Calculated properties

Within PBEsol, the (02-27) surface of Y3Zr2N4 (P-3m1) is found to have an E_surf of 1.25 J/m^2.
Within r2SCAN, a (110) slab of orthorhombic Fe6BC (Pmc21) is found to have a WF of 4.11 eV.
Within DD-RSH-CAM, hexagonal magnesium boron nitride is found to have a calculated band gap of 3.54 eV.
The (013) surface of wadsleyite (Mg2SiO4) (Imma) was studied in r2SCAN (remark: may be polar), where its E_surf equals 1.82 J/m^2.
Within r2SCAN, hexagonal CaPd6Sb4 (P-6m2) is found to have a mean atomic volume of 19.6 Å^3/atom.
Within r2SCAN, from the optical spectrum, MgPd8 (I4/mmm) is found to have a plasma frequency of the Drude term of 5.54 eV.
Within HSE06, AgSnF6 (P-1) is found to have a calculated smallest direct band-gap energy Eg,dir of 3.00 eV, a crystal density of 4.33 g/cc and an E_hull (compound itself excluded from the hull) of -55 meV/atom.
tetragonal ZnBeTe2 (I-42d) (temperature: 900, bands: hse06, carriers: electrons, doping: 19) was studied in r2SCAN's bands fitted to HSE06's (with spin-orbit coupling), where its HSE06+SOC band gap of the bands used equals 2.47 eV.